Computed values

BeTe [F-43m] | r²SCAN with spin-orbit coupling | valley splitting of the valence edge in r2SCAN: 0.000 meV
Tl3TaO4 [I-43m, #217] | r²SCAN with spin-orbit coupling | valley splitting of the valence edge in r2SCAN: 4 meV